DFT results

DFT-PBEsol run on AlTi₄AsN₂ (P-6m2) finished: phonon-limited resistivity at 300 K = 38.1 μΩ cm